1. aqueous cleavage of the Si-H bond of Si(OSiH3)3-H (a cluster model of silicon's native oxide) by HO2⁻ (keeping its O-O bond), plus 3 explicit H2O, etchant conc. 1 M, proceeding associatively: ωB97M-V/C-PCM//B3LYP-D4 (remark: this method missed its lab check; the change with temperature is unreliable) common logarithm of the transition-state theory (TST) rate per bond per second in 1 molar etchant at 80 °C 4.6
2. interstitial O2 in a-InGaZnO4 (cooling rate 3 K/ps), site: beside a void, form at q = 0: triplet O2, metal bonds: none on either O: r²SCAN (remark: a learned potential made the glass; not checked against measurements, and a related check on crystals missed; one site in one model) trap depth Ec − Et (0/2-) 0.33 eV, trap depth Ec − Et (0/-) 0.50 eV, trap depth Ec − Et (-/2-) 0.16 eV
3. dissociation of adsorbed Al(CH3)2Br into Al(CH3)2* and Br* on Al-terminated Al3Ti(110): harmonic transition-state theory on RPBE//rev-vdW-DF2 (remark: an adsorbate has partly split; only an estimate, as no saddle converged) lg(k_fwd/s⁻¹) at 200 °C 13.0, lg(k_fwd/s⁻¹) at 300 °C 13.1, lg(k_fwd/s⁻¹) at 400 °C 13.1
4. SiOCH model surface of methylated a-SiO2 (2.8 Si-CH3/nm², 1.4 OH/nm²), reaction O-[C5H13O2Si]* + MoO2Cl2 → O-MoO2Cl* + [C5H13O2Si]Cl at a full inhibitor layer of trimethoxy(propyl)silane (bound by Si(nPr)(OMe)3 + H* → SiC5H13O2* + CH4O; 0.7 per nm²), 1.45 nm² supercell, gas pressure 10 Pa: transition-state theory on optB88-vdW//r2SCAN+rVV10 (remark: not checked against measurements; one patch of a glass that a learned potential made; the slab may have a lower form; with estimated vibrations) log10 of the net turnover frequency in s⁻¹ at 250 °C, neglecting competing reactions -9.0, log10 of the net turnover frequency in s⁻¹ at 400 °C, neglecting competing reactions -7.0, log10 of the net turnover frequency in s⁻¹ at 550 °C, neglecting competing reactions -5.7
5. clean (110) facet of Mo, reaction MoCl5 → MoCl4* + Cl* at a full inhibitor layer of aniline (bound by aniline → C6H6N* + ½ H2; 2.6 per nm²), 1.54 nm² surface unit cell: optB88-vdW//r2SCAN+rVV10 (remark: not checked against measurements; from a constrained structure, not a true saddle; the inhibitors move aside, over an unknown barrier; the top may be a constrained point on the way into the layer) transition-state energy relative to the separated reactants -0.13 eV
6. freestanding (001)-oriented film of TiO2 in the α-PbO2 structure (Pbcn, 5 cation layers thick), clean slab, indexed to a 4.5 × 5.5 × 4.9 Å bulk cell: r2SCAN on r2SCAN+rVV10 geometries (remark: not checked against measurements) specific surface energy (mean of both faces) 1.34 J/m2, absolute vacuum-level difference between the two surfaces 0.00 eV
7. amorphous Al2O3 with 7.2 OH per nm², C atom (bonded to 3 H and C) of intact adsorbed butanal, coverage 0.90 per nm²: r2SCAN on r2SCAN+rVV10 geometries (remark: one small patch, and a learned potential made the glass; the surface is metastable, as it has a lower form) Bader atomic charge q(C) in the electronic ground state 0.01 e, Bader charge on core-ionised C, counting the hole's positive charge -1.15 e, number of electrons gained by the adsorbate on core-hole formation from Bader analysis, which overestimates the charge transfer 0.06
8. SiH3N(C(CH3)(NCH3))(CH3)* → SiH2N(C(CH3)(NCH3))(CH3)* + H* on the Cu(111) surface: rev-vdW-DF2 (remark: this method missed its lab check; it probably has a faster way to split) activation energy from the adsorbed reactant 0.04 eV, TS energy vs. gas-phase reactant -0.86 eV
9. otherwise H-covered Si(001)-2×1, band of the antisymmetric Si-H stretch of SiH3 bonded to Ge (2 modes per cell) at the reacting site after the step Si2H6(g) → SiH3* + SiH3* (at the two atoms of one dimer (bare Si and bare Ge)), 2.4 nm² cell: rev-vdW-DF2 (remark: not checked against measurements; the product may have lower forms) integrated IR absorption intensity per cell, polarised along the surface normal 7.9 km/mol
10. dissociation of gaseous TiF2(OH) into TiF2 and OH: B2GP-PLYP-D3(BJ)//ωB97X-D3(BJ) (remark: not checked against measurements) BDE at 0 K 5.18 eV
11. β-Si3N4(0001) with 6.0 OH/nm² and 6.0 NH/nm², reaction RuCpEt(CO)2 → Ru(C5H5)Et(CO)* + CO (RuCpEt(CO)2 = dicarbonyl(cyclopentadienyl)(ethyl)ruthenium), 1.50 nm² surface unit cell: rev-vdW-DF2//r2SCAN+rVV10 (remark: r2SCAN+rVV10 missed its lab check on barriers; the slab has a lower form) transition-state energy relative to the adsorbed state 2.11 eV, transition-state energy relative to the separated reactants 1.53 eV
12. HfO2(-111) (monoclinic, hydroxylated, 2.3 terminal OH nm⁻² + 2.3 bridging OH nm⁻²), surface Hf atom (bonded to 5 O, and to O of the adsorbate; 1.5 Å below the adsorbate-free surface's top heavy atom) beside intact adsorbed MeCHO, surface coverage 0.76 nm⁻²: HSE06 ΔSCF on r2SCAN+rVV10 geometries (remark: its lab check passed, but had no case like this; its calibration, in a metal, may not carry over; a bond of the surface opens; less sure for a transition metal in a compound) Hf 4f7/2 binding energy (referenced to the vacuum level of the adsorbate-free surface, calibrated to one measured line) 21.22 eV